DFT results

Within DFT-HSE06, Fe on Ga's site next to Li on Ga's site in wurtzite GaN in P63mc (charge -2, spin 5/2, about Cs symmetry, nucleus: Fe with 4 N at 1.88 to 2.02 Å, part of the defect and with the most spin) (remark: transition-metal guests' couplings missed their lab check; the orbital term is left out, and may be large) is found to have a principal value of A(⁵⁷Fe) closest to zero of -13.6 MHz, a ⁵⁷Fe hyperfine principal value of intermediate magnitude of -14.0 MHz, a largest-magnitude principal component of A(⁵⁷Fe) of -14.4 MHz and a core polarisation contribution to the ⁵⁷Fe Fermi contact coupling of -27.1 MHz.
Within LAK on r2SCAN geometries, an O atom (bonded to 1 Ga and 3 Zn; 3.46 Å from the defect) at interstitial H (charge +1; as a hydroxyl; nearest metals Zn at 2.4 Å, Ga at 2.5 Å, Zn at 2.6 Å, Zn at 2.6 Å and Zn at 2.8 Å) in amorphous Ga-Zn oxide (Ga:Zn = 1:5) (remark: such values missed their lab check; a learned potential made the glass; includes a lasting rearrangement of the glass) is found to have a C_Q (e²qQ/h) of ¹⁷O of 2.64 MHz.
(-201) cleavage of monoclinic gallium sesquioxide in C2/m, No. 12 (β-Ga2O3 type, a > c > b, monoclinic angle 104°, cut across a 1.07 Å interlayer spacing, Ga termination on both faces) was studied in DFT-r2SCAN (remark: on a k-mesh that may miss the band edges), where its calculated band gap at a rigid opening of 0.15 Å equals 2.88 eV, its calculated band gap at a rigid opening of 0.3 Å equals 2.75 eV, its calculated band gap at a rigid opening of 0.45 Å equals 2.59 eV, its calculated band gap at a rigid opening of 0.6 Å equals 2.29 eV, its calculated band gap at a rigid opening of 0.8 Å equals 1.82 eV and its calculated band gap at a rigid opening of 1.05 Å equals 1.29 eV.
the aqueous conversion of [V(C2H5NO2)(OH)(H2O)4]²⁺ (octahedral, triplet, ligand bound by 1 carboxyl O, protonated at amine N) to [V(C2H4NO2)(H2O)4]²⁺ (octahedral, triplet, ligand bound by 1 amine N and 1 carboxyl O) (balanced by liquid water; ligand, in any protonation state: glycinate) was studied in LC-ωPBE-D3(BJ)/SMD//B3LYP-D4 with no outer waters (remark: not checked against measurements), where its standard Gibbs energy difference (products − reactants) at 25 °C equals 7.3 kJ/mol.